Compound	Symmetry	Case	Functional	Remark	Result
Mg4CdHgSe6	P1	-	HSE06	-	volume per atom 27.2 Å³/atom
orthorhombic perovskite PbBaO3	-	N replacing O (NO) (5-fold site), 1 in 18	r2SCAN	-	calculated HOMO-LUMO energy gap ΔEHL 0.074 eV
(10-11) hexagonal Gd2O2S surface	-	11.8 Å film	HISS	-	largest local magnetic moment (spin contribution) 6.930 μ_B
tetragonal Pd3CaSr2Sb4	P-4m2	neutral missing Sb atom (VSb) (site 2 of 3), 30-atom cell, from the pure elements	r²SCAN+SOC	doubtful: it includes the strain energy of another functional's geometry	formation energy E_f 0.87 eV
1T-TiTe2	P-3m1	Ge replacing Ti (GeTi), 25% Ge	LDA (VWN)	-	density of states N(E) averaged over approximately EF ± 0.4 eV 0.562 states/eV per atom
monoclinic AlNb5	C2/m	Sn replacing Al (SnAl), 1 in 4	r2SCAN	-	substitutional energy 0.04 eV
SrY4Rh5	P4/mmm	(110) surface, 9.6 Å film	r2SCAN	-	work function 3.40 eV
(010) monoclinic ZnHgSSe surface	Pm	6.0 Å film	r2SCAN	-	calculated minimum direct band gap 1.983 eV
MnFeCoPt	P4mm	-	PET-OMat-S (machine-learned potential)	-	formation energy per atom -0.03 eV atom⁻¹
tetragonal Al2CuMo	P4/mmm	neutral missing Cu atom (VCu), 32-atom cell	HISS	doubtful	total spin moment ms of the cell 5.242 μ_B
tetragonal AlAu5Mg	P4/mmm	neutral Au on the Mg site (AuMg), 28-atom cell	OFR2	-	density of states N(E) averaged over approximately EF ± 0.4 eV 0.304 states/eV per atom
tetragonal NbTaTi2Te2	P4mm	-	r²SCAN+D3(BJ)	-	calculated electronic band gap 0.00 eV
WCo3	Pmmn	(100) surface, 8.1 Å film	r2SCAN	-	avg. NN distance rNN 2.446 angstrom; height difference between the highest and lowest nuclei in the film 6.213 angstrom; minimum nearest-neighbour distance 2.417 angstrom
rhombohedral AlZn2Y4Mg	R-3m	-	r2SCAN	-	volume per atom 24.1 Å³/atom
SrMg5	P4/mmm	neutral Mg vacancy (site 2 of 3), 54-atom cell	HSE06	-	density of states N(E) averaged over approximately EF ± 0.4 eV 0.418 states/eV per atom
monoclinic Hg7Se2Te5	Cm	neutral missing Se atom (VSe) (site 1 of 2), 42-atom cell	B3LYP+SOC	-	calculated widest gap in the density of states around EF 0.645 eV; calculated HOMO-LUMO energy gap ΔEHL 0.645 eV
K2NaNbSe4	I-42m	(100) surface, 12.0 Å film	MS2	-	IP 5.76 eV
(110) tetragonal NbZrN surface	P4/nmm	9.3 Å film	HSE06	-	work function 3.75 eV
Heusler GaCo2V	-	Al replacing Co (Al(Co)), 1 in 16	PBEsol	-	density of states N(E) averaged over approximately EF ± 0.4 eV 0.775 states/eV per atom; spin polarization ratio near the Fermi energy 28.51 %; total spin moment ms of the cell 15.96 μ_B; largest local magnetic moment (spin contribution) 1.012 μ_B
monoclinic Y3NdS6	P21/m	-	HSE06	-	largest local magnetic moment (spin contribution) 2.997 μ_B
MoTi2S6	-	2D form	SCAN	doubtful	work function 6.13 eV
(100) monoclinic In2Ag8Mg surface	C2/m	21.5 Å film	OFR2	-	density of states N(E) averaged over approximately EF ± 0.2 eV 0.302 states/eV per atom
(110) cubic AlFeMnW surface	F-43m	4.1 Å film	PBEsol+SOC	-	density of states N(E) averaged over approximately EF ± 0.2 eV 1.143 states/eV per atom; largest local magnetic moment (spin contribution) 1.732 μ_B; maximum absolute local orbital moment 0.042 μ_B
(001) monoclinic NbK2Cl2Br4 surface	C2/m	11.8 Å film	r2SCAN	-	avg. NN distance rNN 2.670 angstrom; height difference between the highest and lowest nuclei in the film 9.082 angstrom; minimum nearest-neighbour distance 2.389 angstrom
rhombohedral NiPd2Co5	R3m	-	MS-B86bl	-	density of states N(E) averaged over approximately EF ± 0.4 eV 0.951 states/eV per atom; spin polarization ratio near the Fermi energy -65.55 %; largest local magnetic moment (spin contribution) 1.903 μ_B
(010) monoclinic SnPb4Se2Te3 surface	Cm	4.4 Å film	HSEsol	-	E_vac − E_CBM 3.37 eV
monoclinic Cd4Mg2S2Te3Se	C2	-	PET-OMat-S (machine-learned potential)	-	volume per atom 25.2 Å³/atom
(100) orthorhombic RhSmO3 surface	Pnma	5.7 Å film	HSE06	doubtful: it includes the strain energy of another functional's geometry	surface formation energy 1.56 J/m²
(010) orthorhombic Zn2Ir3Y3Mg surface	Amm2	6.1 Å film	r2SCAN	-	calculated electronic band gap 0.00 eV
monoclinic Cu8CaBaP4	C2/m	-	r2SCAN	-	average nearest-neighbor distance around Ba (CN = 20) 3.496 angstrom; average nearest-neighbor distance around Ca (CN = 20) 3.481 angstrom
monoclinic Ni5Pt2Co2Mn3	Pm	Ag replacing Pt (AgPt) (next to 4 Co, 4 Mn, 2 Ni and 2 Pt), 1 in 4	PBEsol	-	density of states N(E) averaged over approximately EF ± 0.4 eV 1.250 states/eV per atom; spin polarization ratio near the Fermi energy 9.05 %; total spin moment ms of the cell 28.96 μ_B; largest local magnetic moment (spin contribution) 3.140 μ_B
tetragonal Pd2BaGeAs	I4/mmm	neutral missing Pd atom (VPd) (5-fold site), 30-atom cell, from the pure elements	HSE06	doubtful: it includes the strain energy of another functional's geometry	formation energy E_f 1.79 eV